Al2GeSe(110) surface (No. 122), 4.1 Å thick / SOGGA / calculated minimum direct band gap 1.466 eV
CrB-type yttrium monosilicide, Pt at the Y position, 12.5% Pt doping / v2-sregTM / DOS within ~0.4 eV of E_F 0.509 states/eV per atom
Sc3CoAu2 (P4/mmm), neutral Sc-on-Co antisite, 24-atom cell / PBEsol+DMFT / largest long-lived d-shell local moment in the paramagnetic state 0.272 μ_B / largest instantaneous d-shell magnetic moment 1.470 μ_B
Ni4Al2Si5Ge (No. 1) / HSE / DOS within ~0.4 eV of E_F 0.159 states/eV per atom / E_mix (ref. Ni2AlGe3 and Ni2AlSi3, both C2221) 4.657 meV/atom
Zr5Fe4Rh (No. 123) / GGA-PBEsol / average volume per atom 15.7 Å³ per atom
CsCl-type CaPd(110) surface, 14.7 Å thick / r²SCAN-L / DOS within ~0.2 eV of E_F 0.383 states/eV per atom
Pt2Ni3CuAl6 (No. 38), Au at the Pt position (next to 8 Al, 1 Cu, 1 Ni and 4 Pt), 1-in-4 replacement / GGA-PBEsol / DOS within ~0.4 eV of E_F 0.308 states/eV per atom
Ba2CaSnSe4 (P2/m), Br substituting for Se (next to 3 Ba, 1 Ca and 2 Sn), 1 in 16 / r²SCAN+D3(BJ) / calculated largest spacing between adjacent energy levels near the Fermi level 1.826 eV / calculated E_LUMO − E_HOMO 0.000 eV